Relaxed structures from a DFT study of the aqueous equilibrium [Hf(H3SiO4)(OH)(H2O)5]²⁺ ⇌ [Hf(H3SiO4)(OH)2(H2O)3]⁺ + H2O + H⁺; ligand, in any protonation state: silicate

They can include metastable forms and fragments. Learned potentials proposed many of the starting structures.

A dissolved species (11 H, 1 Hf, 9 O and 1 Si atoms, charge +1, singlet), relaxed in B3LYP-D4 in a continuum of water:
22
pbc="F F F"
Hf -0.92 -0.739 -0.503
O -0.433 1.216 -0.411
Si 0.604 2.382 -0.04
O 2.019 1.569 0.254
O 0.158 3.3 1.24
O 0.792 3.518 -1.204
O -2.861 -0.66 -0.119
O -0.763 -2.99 -0.271
O 1.335 -0.955 -0.328
O -1.015 -1.038 -2.46
O -0.661 -0.914 1.775
H -0.037 2.855 2.079
H -3.369 -0.404 0.662
H -0.409 -3.523 -1.002
H -0.32 -1.156 -3.121
H 2.835 2.049 0.462
H 1.751 -1.714 0.112
H 0.194 -1.171 2.157
H -0.423 -3.378 0.553
H 1.049 3.23 -2.092
H -1.347 -1.342 2.314
H 1.822 -0.136 -0.057

A dissolved species (13 H, 1 Hf, 10 O and 1 Si atoms, charge +1, singlet), relaxed in B3LYP-D4 in a continuum of water:
25
pbc="F F F"
Hf -0.546 0.255 0.517
O 0.722 1.09 -0.869
Si 1.775 0.455 -1.902
O 0.815 -0.118 -3.133
O 2.637 -0.747 -1.197
O 2.907 1.482 -2.489
O 0.759 1.744 1.657
O -2.101 1.491 0.687
O -0.793 -0.008 2.831
O -1.342 -0.46 -1.497
O 0.732 -1.323 0.718
O -2.151 -1.421 0.805
H 1.195 -0.673 -3.83
H 2.124 -1.155 -0.456
H 2.628 2.168 -3.113
H 0.934 1.597 2.601
H 1.6 1.976 1.23
H -2.958 1.621 1.109
H -1.686 0.168 3.17
H -0.543 -0.88 3.178
H -0.716 -0.463 -2.261
H -1.829 -1.3 -1.502
H 0.647 -2.146 1.216
H -1.846 -2.214 1.275
H -2.965 -1.14 1.255

A dissolved species (11 H, 1 Hf, 9 O and 1 Si atoms, charge +1, singlet), relaxed in B3LYP-D4 in a continuum of water:
22
pbc="F F F"
Hf -0.035 0.202 0.385
O 0.108 1.024 -1.546
Si 1.653 0.577 -1.818
O 1.891 -0.142 -0.372
O 2.692 1.797 -2.18
O 1.874 -0.396 -3.125
O 0.481 1.711 1.562
O -2.053 1.159 -0.103
O -1.014 -1.594 -0.613
O 0.88 -1.464 1.631
O -1.572 -0.319 2.048
H -0.051 2.201 2.204
H -1.761 -1.471 -1.223
H -1.237 -0.413 2.955
H 2.773 2.521 -1.543
H 0.355 -2.141 2.088
H -2.605 1.513 0.614
H 1.642 -1.907 1.223
H 1.349 -1.209 -3.164
H -1.179 -2.42 -0.128
H -2.01 1.834 -0.8
H -2.181 -1.062 1.904

A dissolved species (15 H, 1 Hf, 11 O and 1 Si atoms, charge +1, singlet), relaxed in B3LYP-D4 in a continuum of water:
28
pbc="F F F"
Hf 0.415 -0.131 0.679
O 0.564 -0.824 -1.253
Si 0.16 -0.499 -2.764
O 0.622 -1.629 -3.86
O -1.497 -0.357 -2.726
O 0.844 0.864 -3.375
O -0.701 1.433 2.009
O -1.819 0.035 -0.079
O -1.075 -1.408 2.005
O 0.03 1.894 -0.738
O 1.242 -0.072 2.993
O 1.411 -1.877 1.076
O 2.085 1.014 0.577
H 0.296 -2.535 -3.747
H -1.973 -0.029 -3.504
H 0.77 1.616 -2.761
H -0.144 2.09 2.457
H -1.398 1.935 1.556
H -1.907 -0.066 -1.06
H -2.384 -0.651 0.31
H -1.592 -0.959 2.693
H -0.607 -2.135 2.446
H 0.659 2.562 -0.423
H -0.843 2.318 -0.717
H 0.568 -0.136 3.689
H 1.769 -0.884 3.076
H 1.683 -2.354 0.28
H 2.822 0.786 1.161

A dissolved species with 12 outer waters (35 H, 1 Hf, 21 O and 1 Si atoms, charge +1, singlet), relaxed in B3LYP-D4 in a continuum of water:
58
pbc="F F F"
Hf -0.719 0.4 -0.682
O -0.361 2.294 -0.118
Si 0.685 3.36 0.495
O 1.671 2.424 1.452
O -0.015 4.539 1.381
O 1.538 4.129 -0.665
O -2.603 0.518 -1.413
O -0.623 -1.832 -0.717
O 1.302 -0.01 0.348
O 0.18 0.486 -2.47
O -1.606 0.068 1.334
H -0.493 4.236 2.195
H -3.384 0.606 -0.85
H -0.016 -2.236 -1.4
H 0.02 -0.098 -3.239
H 2.501 2.819 1.836
H 1.976 -0.434 -0.265
H -1.073 0.38 2.116
H -0.488 -2.345 0.143
H 1.821 3.535 -1.411
H -2.138 -0.735 1.576
H 1.691 0.816 0.728
O -0.432 -3.19 1.523
H 0.185 -2.668 2.087
H -1.33 -2.968 1.847
O 2.927 -1.202 -1.362
H 2.322 -1.798 -1.861
H 3.585 -1.787 -0.955
O -1.25 3.529 3.605
H -2.21 3.458 3.493
H -0.934 2.604 3.663
O 0.035 1.016 3.26
H 0.48 0.165 3.451
H 0.682 1.497 2.696
O 3.887 3.531 2.46
H 4.675 3.338 1.927
H 4.109 3.213 3.35
O -0.551 -1.427 -4.389
H -0.542 -1.399 -5.357
H -1.507 -1.432 -4.11
O -3.031 -2.178 1.739
H -3.295 -2.484 0.838
H -3.828 -2.216 2.29
O -3.07 -1.286 -3.403
H -3.272 -2.064 -2.852
H -2.933 -0.574 -2.725
O -3.212 -2.936 -0.932
H -3.135 -3.899 -1.01
H -2.289 -2.603 -0.976
O 1.301 -1.451 2.769
H 1.421 -0.993 1.906
H 2.185 -1.743 3.037
O 0.995 -2.745 -2.623
H 1.063 -3.701 -2.766
H 0.494 -2.377 -3.396
O 2.164 2.339 -2.609
H 2.986 1.871 -2.399
H 1.459 1.637 -2.59

A dissolved species with 12 outer waters (35 H, 1 Hf, 21 O and 1 Si atoms, charge +1, singlet), relaxed in B3LYP-D4 in a continuum of water:
58
pbc="F F F"
Hf -0.851 -0.535 -0.136
O -1.165 1.401 0.314
Si -0.528 2.856 0.591
O 1.01 2.544 1.133
O -1.346 3.746 1.687
O -0.5 3.769 -0.771
O -2.761 -1.206 -0.101
O -0.012 -2.543 -0.358
O 1.322 0.013 0.153
O -0.656 -0.313 -2.154
O -0.642 -0.942 2.036
H -1.357 3.406 2.62
H -3.531 -0.646 0.071
H -0.041 -3.042 -1.22
H 0.132 -0.647 -2.633
H 1.673 3.292 1.181
H 2.061 -0.302 -0.446
H -0.093 -0.35 2.614
H 0.421 -3.113 0.345
H -0.536 3.256 -1.63
H -0.824 -1.808 2.49
H 1.496 0.937 0.441
O -2.286 -2.123 -3.433
H -1.798 -1.377 -3
H -2.346 -1.878 -4.368
O 1.331 5.837 -0.843
H 0.65 5.126 -0.912
H 1.777 5.845 -1.703
O -3.181 -3.583 1.144
H -3.038 -4.287 0.494
H -3.043 -2.734 0.645
O -0.163 -3.668 -2.774
H -0.216 -4.623 -2.924
H -1.01 -3.271 -3.109
O 0.732 0.933 3.389
H 1.527 0.724 3.903
H 1.026 1.51 2.647
O 1.011 -4.055 1.541
H 0.294 -3.91 2.203
H 1.808 -3.672 1.938
O 2.699 4.604 1.18
H 2.324 5.121 0.422
H 3.597 4.361 0.906
O 3.19 -0.974 -1.431
H 2.671 -1.209 -2.24
H 3.865 -0.345 -1.731
O -1.219 -3.377 2.964
H -1.988 -3.546 2.352
H -1.529 -3.557 3.864
O -1.303 2.652 4.176
H -1.02 3.268 4.868
H -0.554 2.021 4.071
O -0.689 2.286 -2.979
H -0.687 1.334 -2.69
H 0.068 2.369 -3.578
O 1.495 -1.6 -3.461
H 1.036 -2.466 -3.356
H 1.697 -1.512 -4.405

A dissolved species with 12 outer waters (37 H, 1 Hf, 22 O and 1 Si atoms, charge +1, singlet), relaxed in B3LYP-D4 in a continuum of water:
61
pbc="F F F"
Hf 0.136 -0.772 0.435
O 1.724 -0.102 -0.632
Si 2.662 -0.101 -1.939
O 1.697 -0.6 -3.191
O 3.924 -1.124 -1.741
O 3.313 1.353 -2.316
O 1.345 0.433 1.901
O -1.155 0.864 0.289
O -0.96 -0.778 2.575
O -0.406 -1.222 -1.66
O 1.217 -2.426 1.136
O -1.56 -2.332 0.388
H 1.723 -0.116 -4.056
H 3.941 -1.632 -0.886
H 2.67 2.048 -2.616
H 0.917 0.783 2.72
H 1.814 1.217 1.496
H -1.413 1.28 1.125
H -1.931 -0.877 2.462
H -0.644 -1.547 3.112
H 0.204 -0.951 -2.39
H -1.338 -1.34 -2.005
H 0.946 -3.296 0.804
H -1.4 -3.164 0.913
H -2.403 -1.97 0.754
O -3.623 0.452 -0.621
H -2.687 0.693 -0.359
H -4.075 1.285 -0.822
O 1.438 3.15 -3.05
H 0.881 3.115 -2.228
H 0.892 2.755 -3.747
O -0.034 1.322 4.11
H -0.447 2.184 3.949
H -0.662 0.663 3.745
O 0.167 3.053 -0.676
H -0.4 3.828 -0.456
H -0.342 2.248 -0.397
O -2.904 -1.345 -2.543
H -3.298 -0.706 -1.898
H -3.343 -2.191 -2.367
O 3.857 -2.475 0.597
H 4.322 -1.997 1.3
H 2.892 -2.432 0.845
O -3.593 -1.039 1.668
H -3.846 -0.446 0.921
H -4.403 -1.478 1.966
O 2.392 2.668 0.858
H 1.608 2.913 0.303
H 2.441 3.349 1.546
O -1.179 -4.553 1.874
H -0.73 -4.169 2.658
H -2.015 -4.914 2.206
O 0.289 -2.944 3.585
H 0.845 -2.769 2.777
H 0.889 -2.985 4.344
O -1.35 5.291 -0.098
H -2.191 5.318 -0.581
H -1.606 5.36 0.835
O 1.773 0.712 -5.556
H 2.127 1.607 -5.431
H 0.89 0.85 -5.936

A dissolved species with 12 outer waters (37 H, 1 Hf, 22 O and 1 Si atoms, charge +1, singlet), relaxed in B3LYP-D4 in a continuum of water:
61
pbc="F F F"
Hf 0.159 0.656 0.592
O 1.406 1.377 -0.929
Si 2.187 0.675 -2.157
O 1.052 0.223 -3.276
O 2.993 -0.658 -1.622
O 3.231 1.73 -2.828
O 1.516 2.127 1.585
O -1.276 2.094 0.972
O 0.374 0.1 2.779
O -0.964 0.337 -1.358
O 1.181 -1.148 0.327
O -1.619 -0.719 0.978
H 1.016 -0.733 -3.539
H 2.498 -1.05 -0.857
H 3.461 1.626 -3.786
H 1.399 2.451 2.522
H 1.742 2.915 1.032
H -2.193 1.93 0.71
H -0.304 0.451 3.414
H 0.445 -0.878 2.944
H -0.4 0.353 -2.165
H -1.598 -0.414 -1.483
H 1.283 -1.77 1.065
H -1.479 -1.69 1.081
H -2.298 -0.46 1.66
O -1.41 3.474 3.222
H -1.389 3.028 2.321
H -2.062 4.189 3.176
O 1.188 3.233 3.99
H 1.196 2.613 4.736
H 0.236 3.449 3.846
O -1.842 -1.957 -4.691
H -0.899 -2.191 -4.523
H -2.208 -2.708 -5.181
O -3.439 -0.032 2.815
H -3.883 -0.805 3.197
H -2.855 0.316 3.531
O 0.742 -2.396 -3.818
H 1.453 -2.938 -4.192
H 0.573 -2.741 -2.903
O -1.547 1.074 4.433
H -1.443 1.056 5.396
H -1.583 2.028 4.167
O 0.724 -2.547 2.929
H 0.93 -3.054 3.728
H 0 -3.028 2.464
O -1.194 -3.442 1.224
H -1.935 -4.063 1.284
H -0.795 -3.564 0.332
O -0.047 -2.995 -1.274
H 0.409 -2.275 -0.764
H -0.927 -2.619 -1.503
O 3.847 1.482 -5.455
H 3.056 1.247 -5.967
H 4.469 0.756 -5.623
O -2.434 -1.807 -2.047
H -2.375 -1.88 -3.035
H -3.334 -2.059 -1.794
O 1.991 3.965 -0.368
H 1.747 3.115 -0.809
H 1.23 4.549 -0.506
